Calculated properties

1. YPtMg in P-62m, No. 189: PET-OMat-S (machine-learned potential) (remark: without LO-TO splitting) highest phonon wavenumber at q = 0 (without LO–TO splitting) 287 cm^-1